DFT results

When a C atom (in C8H19N2OW; bonded to 3 H and C; one of 6 alike) of the adsorbed product of the step O-W(NtBu)2(NMe2)* + H2O → O-W(NtBu)2(OH)* + HNMe2 (earlier: W(NtBu)2(NMe2)2 binds at O-H and loses NMe2 as HNMe2) on SiO₂(101) (α-cristobalite, single SiOH: 4.9 nm⁻²) (surface coverage 0.61 nm⁻²) is calculated with r²SCAN ΔSCF on r²SCAN+rVV10 geometries (remark: its lab check passed, but had no case like this; the product may have lower forms), the C 1s core-electron binding energy (CEBE) from the adsorbate-free substrate's vacuum level on a scale anchored to one measured line is 289.93 eV.